First-principles data

## bare TiN(100), dicarbonyl(methylcyclopentadienyl)(nitrosyl)molybdenum adsorbed on a full inhibitor layer of aniline (bound by aniline → C6H6N* + ½ H2; 4.5 per nm²), less one molecule per cell,, 1.78 nm² cell
optB88-vdW//r2SCAN+rVV10 results
remark: not checked against measurements; its electronic state is in doubt
non-dissociative adsorption energy (negative if bound): -0.94 eV

## clean (111) facet of Cu, reaction [C2H3O2]* + HfCp(OMe)3 → OMe* + [C2H3O2]Hf(C5H5)(OMe)2* (HfCp(OMe)3 = (cyclopentadienyl)trimethoxohafnium) at a full inhibitor layer of acetic acid (bound by AcOH → C2H3O2* + ½ H2; 6.7 per nm²), less one molecule per cell,, in-plane cell area 1.48 nm²
r2SCAN+rVV10 results
remark: not checked against measurements
transition-state energy relative to the separated reactants: 0.24 eV
E<sub>a</sub> from the adsorbed state: 1.06 eV
final-state energy with products adsorbed, relative to reactants at infinite separation: -0.79 eV

## a-HfO<sub>2</sub> with an OH site density of 6.7 sites/nm², reaction [C6H5FN]* + HfCl4 → Cl* + [C6H5FN]HfCl3 at a full inhibitor layer of FC6H4NH2 (bound by FC6H4NH2 + OH* → C6H5NF* + H2O; 3.3 per nm²), less one molecule per cell,, supercell area 1.19 nm², p<sub>gas</sub> = 10 Pa
transition-state theory on optB88-vdW//r2SCAN+rVV10 results
remark: not checked against measurements; from a constrained structure, not a true saddle; one patch of a glass that a learned potential made; with estimated vibrations
log10(k/s⁻¹) from the adsorbed state at 250 °C: 0.0

## a-SiO<sub>2</sub> with an OH site density of 4.1 sites/nm², reaction [C8H17O3P]H* + MoCl5 → [C8H17O3P]MoCl4* + HCl at a full inhibitor layer of octylphosphonic acid (bound by OctPO3H2 + OH* → PC8H18O3* + H2O; 4.1 per nm²), less one molecule per cell,, in-plane cell area 1.45 nm²
HSE06-D3(BJ)//r2SCAN+rVV10 results
remark: not checked against measurements; a chelated product may be lower; one patch of a glass that a learned potential made; the reference layer relaxed to a lower form; the slab has a lower form
overall reaction energy, separated reactants to separated products: 0.86 eV

## clean (110) facet of W, reaction [C6H5N]H* + Mo(NtBu)2(NMe2)2 → [C6H5N]Mo(NtBu)2(NMe2)* + HNMe2 (Mo(NtBu)2(NMe2)2 = bis(tert-butylimido)bis(dimethylamido)molybdenum) at a full inhibitor layer of aniline (bound by aniline → C6H6N* + ½ H2; 2.7 per nm²), supercell area 1.48 nm², p<sub>gas</sub> = 10 Pa
transition-state theory on r2SCAN+rVV10 results
remark: not checked against measurements; from a constrained structure, not a true saddle; with estimated vibrations
k<sub>B</sub> T² d ln k/dT for the reaction from the adsorbed state at 250 °C: 1.13 eV
log10 of the prefactor of the reaction from the adsorbed state in s⁻¹ at 250 °C: 9.3
log10(k/s⁻¹) from the adsorbed state at 250 °C: -1.6
log10 of the reverse rate constant in s⁻¹ at 250 °C: -0.6
base-10 logarithm of the reactive sticking coefficient, 250 °C: -12.0

## Ru(0001) surface covered by a quarter monolayer of oxygen on hcp sites in a (2×2) pattern, MoO2Cl2 adsorbed on a full inhibitor layer of (dimethylamino)trimethylsilane (bound by SiMe3(NMe2) → SiC3H9* + C2H6N*; 1.1 per nm²), in-plane cell area 1.76 nm²
transition-state theory on r2SCAN+rVV10 results
remark: not checked against measurements; the inhibitors move aside, over an unknown barrier; with estimated vibrations
Arrhenius activation energy for molecular desorption (400 °C): 1.63 eV
lg(A/s⁻¹) for desorption of the undissociated molecule, T = 400 °C: 17.2
log10[k<sub>des</sub>,mol (s⁻¹)] at 250 °C: 1.5
log10[k<sub>des</sub>,mol (s⁻¹)] at 400 °C: 5.0
log10[k<sub>des</sub>,mol (s⁻¹)] at 550 °C: 7.2